We ran DFT-HSE06 on a pair made of gallium-site calcium and gallium-site manganese in wurtzite gallium(III) nitride (P63mc) (charge +1, spin 1, about Cs symmetry, nucleus: Ga with 4 N at 1.93 to 2.07 Å, 3.17 Å from the atom with the most spin) and found that its CQ(⁶⁹Ga) is 29.9 MHz, its nuclear quadrupole coupling asymmetry η is 0.03, its spin-up minus spin-down electron count in the atom's Voronoi cell is 0.007 electrons, its atomic s spin population ρs (PAW sphere) is 0.003 electrons and its p contribution to the site's PAW-sphere spin magnetisation is 0.005 electrons.

We ran DFT-HSE06 on a pair made of gallium-site magnesium and oxygen-site nitrogen in β-gallia (C2/m) (charge +3, spin 1/2, on the O site with 3 Ga at a mean 1.91 Å and the Ga site with 6 O at a mean 2.00 Å, about C1 symmetry, nucleus: Ga with 4 O at 1.77 to 1.98 Å, 2.58 Å from the atom with the most spin) and found that its CQ(⁶⁹Ga) is 52.7 MHz, its nuclear quadrupole coupling asymmetry η is 0.36, its spin-up minus spin-down electron count in the atom's Voronoi cell is 0.014 electrons, its atomic s spin population ρs (PAW sphere) is 0.004 electrons, its p contribution to the site's PAW-sphere spin magnetisation is 0.008 electrons and its d-orbital spin population in the atom's PAW sphere is 0.004 electrons.